Simulation summary

Formula  Case  Theory  Remark  Calculated energy band gap [eV]  measured
alpha-trilithium nitride  (10-10) surface, film 18.8 angstroms in thickness  HSE06@PBE  doubtful: the cell may not be fully relaxed  1.86  bulk Li3N (P6/mmm): band gap 2.2 eV (300 K)